DFT results

compound & case & functional & remark & minimum bond distance r_min(Ge–Ge) [Å] & maximum bond distance r_max(Ge–Ge) [Å] & substrate–adsorbate bond distance d(Ge–Cl) [Å] \\
\hline
OH/H-terminated Ge(100)-(2×1) (one of each per dimer, all OH on the same side of the dimer row) & surface Ge atom (bonded to 3 Ge, and to Cl of the adsorbate; 1.7 Å below the adsorbate-free surface's top heavy atom) beside reacted BCl3 (split into BCl2HO (with OH from the slab, with no bond to the surface) and Cl (on Ge)), surface coverage 0.78 nm⁻² & r²SCAN+rVV10 & other products may be lower & 2.44 & 2.51 & 2.20 \\